Calculated properties

Formula & Space group & System & Theory & Result \\
\hline
MnZnSb$_2$O$_7$ & C2 & ε_[010] = +1.6%, uniaxial & r2SCAN & max. atomic spin moment m$_s$ 4.539 μB; strain energy 0.307 meV/atom; uniaxial normal stress (compression negative) 0.579 GPa \\
AgCrMnO$_4$ & Cmcm & - & PBE+U & max. atomic spin moment m$_s$ 4.570 μB \\